Q: What does HSE06 give for a neutral Zr-on-Pd antisite (Zr$_{Pd}$) (site 1 of 4) in tetragonal YZr$_2$Pd$_9$ (space group P4/mmm) (24-atom cell, from the pure elements) (remark: doubtful: it includes the strain energy of another functional's geometry)?
A: The formation energy E$_f$ is 3.98 eV.

Task: estimate the r²SCAN result for neutral B in an interstitial position (B$_{i}$) in rhombohedral Ba$_2$Pd$_6$GeAs (space group R-3m) (30-atom cell, from the pure elements).
Answer: formation energy E$_f$ 1.39 eV